Computed values

K₃BN₂ (#14) was studied in r²SCAN, where its bulk modulus B0 equals 34 GPa.

Ba3Fe3N5 (P-1) was studied in r²SCAN, where its bulk modulus B0 equals 76 GPa.

Within r²SCAN, V₆MnSi (#200) is found to have a bulk modulus B0 of 172 GPa.

Within r²SCAN, Ni21In2P6 (Fm-3m) is found to have a bulk modulus B0 of 203 GPa.

Within r²SCAN, Ca₃PdGe₃ (#63) is found to have a bulk modulus B0 of 63 GPa.

Within PBEsol, V₅Ge (#65) is found to have a bulk modulus B0 of 198 GPa.

Within r²SCAN+rVV10, Cu₂SiTe₃ (#44) is found to have a bulk modulus B0 of 62 GPa.

Within r²SCAN, YNbGe (#129) is found to have a bulk modulus B0 of 107 GPa.